r²SCAN+rVV10 predicts that the band of the bend of SiH bonded to three Si (4 modes per cell) at the reacting site before the step H* + H* → H2(g) (at the two atoms of one dimer (Si-H and Si-H)) on (2×1)-reconstructed Si(001) with all other surface sites left bare (2.4 nm² surface cell) has a harmonic band position averaged over modes with intensities as weights of 624 cm-1 and a harmonic frequency of the deuterated isotopologue (D replacing H) of 458 cm-1.